First-principles data

scheelite GeHfO4 by r2SCAN → E_form -2.8 eV/atom
CsLi2F3 (P4/mmm) by r2SCAN → E_form -3.0 eV/atom